DFT results

zinc-blende SiC, Mg$_{\mathrm{i}}$, defects of charge +2 at 1×10²⁰ cm⁻³, 300 K, single-mode relaxation time approximation, no scattering by free electrons or holes / HSE06 (partly with r2SCAN force constants) + T-matrix and Boltzmann transport (remark: the same calculation in r2SCAN missed its lab check on dopants that give free carriers; the defect's scattering is probably a little low; may not be converged in the phonon mesh) / 50% accumulation frequency of the lattice thermal conductivity: 3.3 THz / MFP at the 50% point of the phonon thermal conductivity accumulation function: 1100 nm
zinc-blende GeSi (F-43m), Ru on Ge's site, ordered model, neutral, 1e20 defects/cm³, 300 K, relaxation-time approximation / HSE06 (partly with r2SCAN force constants) + T-matrix and Boltzmann transport (remark: the same calculation in r2SCAN missed its lab check; from a small supercell, whose images affect the defect strongly; the real, disordered material conducts heat much less well) / 50% accumulation frequency of the lattice thermal conductivity: 1.7 THz / MFP at the 50% point of the phonon thermal conductivity accumulation function: 960 nm
diamond (C), Cl$_{\mathrm{i}}$, defects of charge +1 at 1×10²⁰ cm⁻³, 300 K, single-mode relaxation time approximation, no scattering by free electrons or holes / PBEsol (partly with r2SCAN force constants) + T-matrix and Boltzmann transport (remark: the same calculation in r2SCAN missed its lab check on dopants that give free carriers; from a small supercell, whose images affect the defect strongly) / 50% accumulation frequency of the lattice thermal conductivity: 5.1 THz / MFP at the 50% point of the phonon thermal conductivity accumulation function: 570 nm
MgO (Fm-3m), interstitial H, charge +1, no free-carrier scattering, 1e20 defects/cm³, 300 K, relaxation-time approximation / HSE06 (partly with r2SCAN force constants) + T-matrix and Boltzmann transport (remark: the same calculation in r2SCAN missed its lab check on dopants that give free carriers; the defect's scattering is probably a little low) / 50% accumulation frequency of the lattice thermal conductivity: 6.0 THz / MFP at the 50% point of the phonon thermal conductivity accumulation function: 29 nm
ZnInGaO4 (R3m), La on Zn's site, ordered model, charge +1, no free-carrier scattering, 1e20 defects/cm³, 300 K, relaxation-time approximation / HSE06 (partly with r2SCAN force constants) + T-matrix and Boltzmann transport (remark: the same calculation in r2SCAN missed its lab check on dopants that give free carriers; the defect's scattering is probably a little low; the real, disordered material conducts heat much less well) / 50% accumulation frequency of the lattice thermal conductivity: 1.3 THz / MFP at the 50% point of the phonon thermal conductivity accumulation function: 82 nm
sapphire (Al$_{2}$O$_{3}$), H$_{\mathrm{i}}$, defects of charge +1 at 1×10²⁰ cm⁻³, 300 K, single-mode relaxation time approximation, no scattering by free electrons or holes / r2SCAN + T-matrix and Boltzmann transport (remark: this method missed its lab check on dopants that give free carriers; the defect's scattering is probably a little low) / 50% accumulation frequency of the lattice thermal conductivity: 4.7 THz / MFP at the 50% point of the phonon thermal conductivity accumulation function: 59 nm